First-principles data

* α-cristobalite SiO$_2$(101) surface with 4.9 single silanol groups/nm², reaction O-H* + Al(OMe)3 → O-Al(OMe)2* + MeOH (first ligand exchange), slab area 1.63 nm² per cell: HSE06-D3(BJ)//r²SCAN+rVV10 (remark: r2SCAN+rVV10 missed its lab check on barriers) activation barrier (from the adsorbed state) 0.29 eV, transition-state energy (relative to the separated reactants) -1.64 eV, reverse barrier (from the adsorbed products) 1.02 eV, overall barrier (largest rise from any state to a later one, desorption included) 1.07 eV
* cobalt disilicide (Fm$\bar{3}$m), K substitutional on Si, chemical-potential range limited by precipitation of the pure elements or by vacancies forming spontaneously, without other compounds as competing phases: optB86b-vdW on r²SCAN geometries (remark: not checked against measurements) solution energy (Co-rich, K from bulk K) 4.87 eV, solution energy (Si-rich, K from bulk K) 5.54 eV
* 2H-MoS2 (P63/mmc), N on S's site next to Nb on Mo's site, 2H polytype, at the measured lattice, charge 0, atom: Mo with 1 N at 2.00 Å and 5 S at 2.40 to 2.43 Å, 2.0 Å from the defect: HSE06 ΔSCF on r²SCAN geometries (remark: such values missed their lab check, which had only other elements) core-level Mo 3d binding-energy shift (relative to the perfect crystal) -0.05 eV
* reaction CO* → C* + O* on Si-terminated Mo3Si(110) precovered with 3.0 CO per nm², cell cross-section 1.35 nm^2: harmonic transition-state theory on optB88-vdW//rev-vdW-DF2 (remark: the same calculation in rev-vdW-DF2 missed its lab check on clean surfaces' barriers; any barrier to entering the layer is left out) log10 of the reaction probability per collision from the gas (300 °C, if the layer doesn't block it) -6.2
* SiO$_2$ on Si$_{0.5}$Ge$_{0.5}$(001) pseudomorphic to Si, Si dangling bond (backed by two Si and one Ge, a model of the Pb1 centre) near the interface, 1.0 Å into the Si0.5Ge0.5 from interface 1, total charge 0, reaction: Si• + HCl → Si-Cl + H: RPBE (remark: one path at one site in one model; not checked against measurements) reaction energy (final less initial state) 1.48 eV
* monoclinic zirconia, complex of a C substitutional on O and an Y substitutional on Zr, charge 0, spin 1/2, on the O site with 3 Zr at a mean 2.09 Å, about C1 symmetry, nucleus: C with 1 O at 1.44 Å, 2 Zr at 2.15 to 2.25 Å and 1 Y at 2.87 Å, part of the defect and with the most spin: hybrid DFT (HSE06) isotropic ¹³C hyperfine coupling a 74.4 MHz, axial ¹³C hyperfine coupling b (A∥ = a + 2b) 62.1 MHz, net spin on the atom (in its Voronoi cell) 0.704 electrons, net s spin on the atom (in its PAW sphere) 0.022 electrons, net p spin on the atom (in its PAW sphere) 0.336 electrons
* Ge–Si oxidation by HO$_2$⁻(aq) in SiGe modeled as the Ge(OH)$_3$-SiH$_3$ cluster, 3 more waters included explicitly, 1 mol dm⁻³ etchant, oxidation proceeds stepwise: LC-ωPBE-D3(BJ)/SMD//B3LYP-D4 (remark: this method missed its lab check; the change with temperature is unreliable; ωB97M-V's barriers for Ge and SiGe are far above those from measured etch rates) log10 of the Eyring rate per bond in s⁻¹ (80 °C, 1 mol/L of etchant) 0.8
* organosilicate glass (SiCOH) with CH3/Si = 1/3 (Si$_{30}$C$_{10}$O$_{55}$H$_{30}$ model), reaction Si-CH3 + HBr → Si-Br + CH4 of one molecule with one Si-CH3 bond, one typical bond, r = 1.83 Å, θ(Si–C–X) = 109°/111°/112°, nearest neighbors of attacked Si: 3 O and 1 C, of leaving C: 3 H and 1 Si: r²SCAN on r²SCAN+rVV10 geometries (remark: the same calculation in r2SCAN+rVV10 missed its lab check on reaction energies; the glass is a bond-switching model) reaction energy (from the free gas and the empty glass, with the by-product removed to the gas, negative if favourable) -0.88 eV
* amorphous In-Zn oxide (In:Zn = 1:2), O atom (neighbours Zn at 1.93 Å (which has 4 O), Zn at 1.97 Å (4 O), Zn at 1.97 Å (4 O), In at 2.20 Å (5 O); 2.74 Å from the defect) at an O vacancy (charge 0; the missing O was bonded to 2 In and 2 Zn; nearest metals Zn at 1.7 Å, In at 2.1 Å, In at 2.1 Å, Zn at 2.7 Å and Zn at 3.3 Å): LAK with a full core hole on r²SCAN geometries (remark: such values missed their lab check; a learned potential made the glass; it may ionize in a larger cell) shift of the onset of the O K-edge absorption (relative to the same atom without the defect) -0.44 eV, shift of the centroid of the O K-edge absorption (relative to the same atom without the defect) -0.17 eV
* zinc blende aluminum arsenide (F$\bar{4}$3m), diffusion of the Hf$_{Al}$-V$_{Al}$ complex, path: the lowest for long-range travel, charge -2: hybrid DFT (HSE06) (remark: not checked against measurements) lowest principal value of the saddle's elastic dipole less the ground state's orientation average (positive if it expands the crystal) -3.5 eV, middle principal value of the saddle's elastic dipole less the ground state's orientation average (positive if it expands the crystal) 2.6 eV, highest principal value of the saddle's elastic dipole less the ground state's orientation average (positive if it expands the crystal) 6.2 eV
* cadmium selenide(111) surface (F$\bar{4}$3m), 21.2 Å thick slab, stepped cut, 8.67 × 8.67 Å surface cell, γ = 60°, Se atom 0.02 Å below the topmost atom on one of the two faces: DFT (r2SCAN) (remark: may depend on the slab's thickness) Bader charge -0.69 e, shortest Se-Cd distance 2.561 Å
* amorphous In-Ga-Zn oxide (In:Ga:Zn = 1:4:1), O atom (bonded to 3 Ga at 1.90 to 1.95 Å), defect-free, quenched sample 7: LAK on r²SCAN geometries (remark: such values missed their lab check; a learned potential made the glass) quadrupole coupling C_Q of ¹⁷O 5.86 MHz
* fluorinated Al$_2$O$_3$(0001) (α phase) with 5.1 terminal and 5.1 bridging F atoms/nm², recoil ejection of Al from the surface, Al kicked along the outward surface normal with 24.94 eV, bonded by 5 Al-O and 1 Al-F bonds, 3.24 Å beneath the topmost atom, 1.37 nm² supercell, T = 0 K, single trajectory: r²SCAN molecular dynamics force pulling the Al back (at 78.66 fs) 0.35 eV/Å, force pulling the Al back (at 87.36 fs) 0.29 eV/Å
* O at an interstitial site in amorphous In-Ga-Zn oxide (In:Ga:Zn = 4:2:3 at. ratio), at a site where it rests at charge 0 as a peroxide ion, with O bonded to In at 2.14 Å, In at 2.25 Å, In at 2.34 Å, and O bonded to In at 2.15 Å: HISS (remark: a learned potential made the glass; not checked against measurements, and a related check on crystals missed; a single hole may be bound too weakly; one site in one model) transition level below conduction band (0/-1) 0.67 eV, transition level above valence band (0/-1) 2.47 eV
* wurtzite AlN with Ga on 16.7% of the cation sites and La on 16.7% of the cation sites, stress-free, one quasi-random Al32Ga8La8N48 cell, uniform polarization reversal through the layered hexagonal structure: r²SCAN+rVV10 mean travel of the anions relative to the cations 1.231 Å, effective charge of an anion over its travel -2.96 e
* argutite (germanium dioxide), Fe substitutional on Ge, charge 0, spin 1, about D2h symmetry, nucleus: Ge with 6 O at 1.87 to 1.91 Å, 2.86 Å from the atom with the most spin, mean of 2 alike: hybrid DFT (HSE06) (remark: the isotropic part lacks core polarization) isotropic ⁷³Ge hyperfine coupling a 1.23 MHz, axial ⁷³Ge hyperfine coupling b (A∥ = a + 2b) -0.11 MHz
* nickel (Fm$\bar{3}$m), self-supporting film (orientation (100), thickness 1.73 nm), number of atomic layers N = 10: RPBE on rescaled PBEsol geometries (remark: this method missed its lab check on elements' work functions) work function 4.72 eV
* B1 magnesium oxide, complex of a N substitutional on O and a N substitutional on O, charge +1, spin 1/2, about D2h symmetry, nucleus: O with 6 Mg at 2.05 to 2.19 Å, 2.78 Å from the atom with the most spin, mean of 4 alike: r²SCAN on HSE06 geometries (remark: this charge is never the stable one; the sign means little, as η is near 1) quadrupole coupling eQVzz/h of ¹⁷O 1.22 MHz
* bare (110)-oriented Mo, band of the antisymmetric Mo-O stretch of O bonded to three Mo (the lower in wavenumber of 2 such; one mode per cell) at the reacting site after the step OMe* → O* + CH3* (earlier: OMe is adsorbed alone), supercell cross-section 1.1 nm²: DFT (PBEsol) (remark: the product may have lower forms) mean length of the stretching bonds 2.062 Å
* fluorinated anatase TiO$_2$(001) slab with 4.7 terminal F nm⁻², in which 1.6 O nm⁻² have been exchanged, each for 2 F, 1.28 nm^2 surface supercell: r²SCAN+rVV10 (remark: a rebuilt layer, which a real surface needn't reach; from a provisional projection) mean F-Ti ICOHP (added F bonded to 2 Ti) -3.28 eV, mean F-Ti bond order ICOBI (added F bonded to 2 Ti) 0.40
* orthorhombic Hf0.5Zr0.5O2 between W(001) electrodes, W atom (bonded to 1 H at 1.85 Å and 10 W at 2.74 to 3.23 Å; bonded to the added H; 3.1 Å into the electrode from the electrode's outer plane that the polarization points away from) at interstitial H (3.0 Å into the electrode from the electrode's outer plane that the polarization points towards) in a stack: r²SCAN ΔSCF (remark: atoms' shifts narrowly missed their lab check; one small model of the interface) core-level W 4f binding-energy shift (relative to the same atom without the defect) 0.13 eV
* amorphous In-Ga oxide (In:Ga = 1:2), O atom (bonded to 1 In and 2 Ga at 1.83 to 2.09 Å) (the higher in coupling of 2 such), defect-free, quenched sample 5: r²SCAN with semicore states (remark: such values missed their lab check; a learned potential made the glass) quadrupole coupling C_Q of ¹⁷O 5.35 MHz
* ruthenium (P6$_3$/mmc), randomly distributed substitutional Rh on Ru sites, 25.0 defects per 100 lattice sites, static lattice, directionally averaged: PBEsol + Kubo-Greenwood residual resistivity 10.5 μΩ cm, residual resistivity per defect concentration 0.42 μΩ cm per % of sites
* the gas-phase ligand exchange Sn(CH3)2Cl2 + Al(CH3)3 → Sn(CH3)3Cl + Al(CH3)2Cl: ωB97X-D3(BJ) activation entropy at 298 K and 1 bar (from separated reactants, singlet path) -193.4 J/(mol K), zero-point contribution to the activation enthalpy (from separated reactants, singlet path) 7.4 kJ/mol
* β-ZrF$_4$(100) with one ZrF$_4$ adunit, reaction Zr(dmae)* + 3 F* → ZrF3(dmae)(g) (dmae = 2-dimethylaminoethoxide) at the added Zr atom (originally bonded to 6 F), 1.54 nm^2 surface supercell: rev-vdW-DF2//r²SCAN+rVV10 (remark: not checked against measurements) desorption energy of the etch product 2.25 eV
* dissociative step O$_2$* → 2 O* on the Ir(111) slab precovered to 1.9 hfac nm⁻², 1.61 nm² cell, hfac: hexafluoroacetylacetonate: harmonic transition-state theory on r²SCAN+rVV10//rev-vdW-DF2 (remark: the same calculation in rev-vdW-DF2 missed its lab check on clean surfaces' barriers) log10 of the forward rate constant in s⁻¹ (200 °C) 12.2, log10 of the forward rate constant in s⁻¹ (300 °C) 12.4, log10 of the forward rate constant in s⁻¹ (400 °C) 12.5, log10 of the backward rate constant in s⁻¹ (300 °C, per site at unit coverages) -9.0
* YAl$_3$N$_4$ (Cm), Be substitutional on Al, atomically ordered alloy, substitution at the 2a Wyckoff site, 4 neighbouring N atoms, average site–N distance 1.92 Å: DFT (r2SCAN) (remark: this charge state isn't settled) Bader charge of the Be atom (defect charge +3) 1.71 e, Bader charge of the Be atom (defect charge +2) 1.71 e, Bader charge of the Be atom (defect charge 0) 1.73 e, Bader charge of the Be atom (defect charge -1) 1.73 e
* AlF$_2$I(ads) → AlFI(ads) + F(ads) on Al-terminated D023-ZrAl$_3$(110): rev-vdW-DF2 (remark: this method puts whole depositions too far uphill) reaction energy (each species adsorbed separately) 0.25 eV
* the gas-phase protolysis SiH(N(CH3)2)3 + HCl → SiCl(N(CH3)2)3 + H2: ωB97X-D3(BJ) activation entropy at 298 K and 1 bar (from separated reactants, singlet path) -146.7 J/(mol K), zero-point contribution to the activation enthalpy (from separated reactants, singlet path) 6.8 kJ/mol
* Si adatom on Ni/Si-terminated δ-Ni2Si(101), non-reconstructed surface, lowest-γ termination: DFT (PBEsol) (remark: the same calculation in r2SCAN missed its lab check on pure metals' adatoms; a lower path may exist) migration barrier (across [010]) 1.43 eV, activation energy of diffusion, formation plus migration (across [010], stoichiometric crystal at 300 °C) 1.61 eV
* w-aluminum nitride, vanadium substitutional on Al, charge +1, spin 1/2, about Cs symmetry, nucleus: Al with 4 N at 1.87 to 1.92 Å, 3.15 Å from the atom with the most spin, mean of 2 alike: DD-PBE0 on HSE06 geometries (remark: sensitive to the k-mesh) quadrupole coupling eQVzz/h of ²⁷Al 3.68 MHz, net spin on the atom (in its Voronoi cell) 0.004 electrons
* amorphous In-Ga-O with In:Ga = 1:5, O atom (neighbours Ga at 1.80 Å (which has 4 O), Ga at 1.80 Å (4 O); 2.68 Å from the defect) at an O vacancy with one H 3.2 Å away (charge -1; as H on metal; the missing O was bonded to 3 Ga; the metals nearest to the vacant site are Ga at 1.6 Å, In at 1.8 Å, Ga at 2.1 Å, Ga at 3.1 Å and Ga at 3.4 Å): HSE06 on r²SCAN geometries (remark: such values missed their lab check; a learned potential made the glass; metals trap two of the electrons, and in HSE06 such forms are almost never as stable as charge +1) quadrupole coupling C_Q of ¹⁷O 5.44 MHz, field-gradient asymmetry η 0.87